DFT results

crystal; space group; system; theory; median free path (heat carriers) [nm]; median speed (heat carriers) [km/s]; median lifetime (heat carriers) [ps]
Rh2MnO4; #227; T = 300 K; r²SCAN+U; 150; 3.1; 37
arsenopyrite-type RuSbTe; #14; T = 600 K; r²SCAN; 41; 2.5; 15
La3Si2O8F; #15; T = 600 K; r²SCAN; 8.6; 2.6; 3.0
Ni2P5O15; #13; T = 300 K; r²SCAN+U; 8.2; 2.6; 3.1